Computed values

formula	symmetry	functional	elastic stiffness coefficient c44 [GPa]
rhombohedral Ga₇N₄P₃	R3m	PET-OMAD-S (machine-learned potential)	50.80